DFT results

r2SCAN+rVV10 predicts that Pt5S3Se7 in Cm has a calculated electronic band gap of 0.0 eV.
DFT-LDA gives B20 manganese monosilicide (ε_[111] = -0.8%, uniaxial) a net spin moment of 0.3 μB per atom. In experiments on unstrained MnSi (P213), the saturation moment per atom is 0.2 μB (below Curie temperature).